Simulation summary

(101) surface of α-cristobalite SiO2 with 4.9 Q³ silanols/nm², band of the bend of OH bonded to Hf (mixed with the bend of OH bonded to Hf and Si; Hf-O stretch of OH bonded to Hf; the lower in wavenumber of 2 such; one mode per cell) at the reacting site after the step Hf-O-H* + SiMe3(NMe2) → Hf-O-SiMe3* + HNMe2 (earlier: HfCl4 binds at O-H and loses Cl as HCl, then H2O replaces the grafted group's Cl with OH, releasing HCl (three times)), 1.6 nm² supercell
functional: r2SCAN+rVV10
remark: not checked against measurements; the product may have lower forms; less sure, as it couples to atoms that were held
out-of-plane IR intensity per cell: 12 km/mol

Ag adatom on Ir(110)
functional: transition-state theory on PBEsol
remark: the same calculation in r2SCAN+rVV10 missed its lab check on barriers
hopping rate per path in the easiest direction at 25 °C: 3300 s⁻¹
hopping rate per path in the easiest direction at 100 °C: 200000 s⁻¹
hopping rate per path in the easiest direction at 250 °C: 2e+07 s⁻¹
hopping rate per path in the easiest direction at 400 °C: 2.7e+08 s⁻¹